Computed values

| compound | symmetry | case | functional | remark | result |
|---|---|---|---|---|---|
| Ti3Ru3Ir2RhAl3 | Imm2, no. 44 | - | hybrid DFT (HSE06) | - | calculated band gap Eg 0.66 eV |
| Li2ZnThTe4 | P2/m | - | DFT (r2SCAN) | - | harmonic average of the effective mass of holes over crystal directions 0.501 m0 |
| In2Sb | P6_3/mmc, no. 194 | - | rev-vdW-DF2 | - | atomic volume 28.3 Å³/atom |
| YInGe2O7 | C2, no. 5 | -1% biaxial strain in the (001) plane | DFT (r2SCAN) | - | longest O–X distance (X = first-shell neighbor) 1.761 Å; lattice strain perpendicular to the (001) planes 1.125 % |
| SO3 | P21/c | +1.5% shear strain between [001] and [010] | rVV10 | - | strain energy per atom 0.071 meV atom⁻¹; shear stress τ 0.112 GPa |
| ScLa | P-3m1, no. 164 | - | DFT (r2SCAN) | - | atomic volume 30.8 Å³/atom |
| CdBe2S2Se | Imm2, no. 44 | -1.6% uniaxial strain along [100] | DFT (PBEsol) | - | lowest ω_opt(Γ) (< 0 if imaginary) 80.89 1/cm; mean clamped-ion dielectric constant 6.287; long-wavelength refractive index n∞ averaged over polarisation directions 2.507 |
| Ge2SnS2Se | P3m1 | - | DFT (r2SCAN) | doubtful: it relaxed to a cell whose proportions differ from the given one's by over 8% | harmonic average of the effective mass of holes over crystal directions 0.357 m0; G_Hill 16.40 GPa; Hill-averaged Young's modulus 40.78 GPa; stiffness matrix element C11 85.55 GPa; stiffness matrix element C12 27.20 GPa |
| TiV2MoO6 | R3, no. 146 | +2.4% biaxial strain in the (11-20) plane, other dimensions held | DFT (r2SCAN) | doubtful | net magnetization 0.20 μB/atom |
| AgMnInTe3 | P1 | - | r²SCAN+rVV10 | doubtful | harmonic average of the effective mass of holes over crystal directions 0.720 m0 |
| In2Al2GaP4As | Imm2, no. 44 | - | r²SCAN+D3(BJ) | - | atomic volume 22.6 Å³/atom |
| beta-WP2 | - | - | DFT (r2SCAN) | - | lowest ω_opt(Γ) (< 0 if imaginary) 162.7 1/cm |
| AlNbO4 | F-43m, no. 216 | - | DFT (PBEsol) | - | G_Hill 20.56 GPa; Hill-averaged Young's modulus 57.53 GPa; stiffness matrix element C11 112.8 GPa; stiffness matrix element C12 86.45 GPa; stiffness matrix element C44 27.71 GPa |
| W2S3Te | P3m1, no. 156 | +2% uniaxial strain along [11-20] | r²SCAN+rVV10 | - | calculated band gap Eg 0.32 eV |
| Ga4NPAs2 | P-4m2 | - | DFT (r2SCAN) | - | lowest ω_opt(Γ) (< 0 if imaginary) 73.15 1/cm; directionally averaged lattice thermal conductivity κL at 300 K 14.46 W/m-K; lattice thermal conductivity perpendicular to the c axis at 300 K 15.12 W/m-K; lattice thermal conductivity κL along c at 300 K 13.13 W/m-K; κl,avg (300 K, no isotope scattering) 14.63 W/m-K |
| In2Ga2AsP3 | C2 | - | hybrid DFT (HSE06) | - | enthalpy of formation -0.41 eV atom⁻¹ |
| ZnCu3O4 | Pm-3m, no. 221 | - | rVV10 | - | atomic volume 9.9 Å³/atom |
| Nb2Co3Pd | C2, no. 5 | - | DFT (PBEsol) | - | net magnetization 0.35 μB/atom |
| GaB3N4 | P-43m | - | PET-OMAD-S (machine-learned potential) | - | bulk elastic modulus 307 GPa |
| W2SnS3Se3 | Cm, no. 8 | +1.6% biaxial strain in the (001) plane | r²SCAN+D3(BJ) | - | lowest ω_opt(Γ) (< 0 if imaginary) 47.04 1/cm |
| MgSbS2Br | C2/m | - | r²SCAN0 | - | calculated band gap Eg 3.40 eV |
| K2ZrTaO6 | Fm-3m, no. 225 | - | DFT (LDA) | - | average DOS within approximately ±0.2 eV of the Fermi level 0.497 states/eV per atom |
| Ti2GaB6 | R-3m, no. 166 | - | DFT (r2SCAN) | - | atomic volume 8.7 Å³/atom |
| SrMg2PtGe | I4mm, no. 107 | - | hybrid DFT (HSE06) | - | average DOS within approximately ±0.2 eV of the Fermi level 0.324 states/eV per atom |
| NaInSiF6 | P312, no. 149 | - | PET-MAD-S 1.6 (machine-learned potential) | - | bulk elastic modulus 29 GPa |
| InGaS2 | Cm | - | HSE06+D3(BJ) | - | calculated band gap Eg 2.25 eV |
| Sc2GeS | R-3m, no. 166 | - | DFT (LDA) | without LO-TO splitting | highest phonon wavenumber at q = 0 (without LO–TO splitting) 322 1/cm |
| Au4Ge4BiSb3 | P3m1, no. 156 | - | hybrid DFT (HSE06) | - | enthalpy of formation 0.13 eV atom⁻¹ |
| Na2H2S | C2/c, no. 15 | - | WC | doubtful | harmonic average of the effective mass of holes over crystal directions 2.808 m0 |
| Li2MgGeS4 | I-4, no. 82 | - | B3PW91 | - | calculated band gap Eg 4.45 eV |
| Ag3Al | Cmmm | on the lattice of Zn3Al | DFT (PBEsol) | - | average DOS within approximately ±0.2 eV of the Fermi level 0.271 states/eV per atom; direction-averaged ωp 7.970 eV; direction-averaged ρλ 9.226 10⁻¹⁶ Ω m² |
| Mg3Zn4O7 | R3m | - | r²SCANh+SOC | - | calculated smallest direct gap 2.638 eV |